crystal  system  method  remark  stable charge with the Fermi level at the VBM of 4H-SiC [e]  stable charge with the Fermi level at the CBM of 4H-SiC [e]
Si on C's site near the interface of nitrided SiO2 on the polar faces of 4H-SiC  3.8 Å into the 4H-SiC from interface 1, the Si face, (0001), of 4H-SiC against nitrided SiO2, at a site bonded to 4 Si  DFT-r2SCAN  one site in one model; shallow levels aren't counted  1  0.00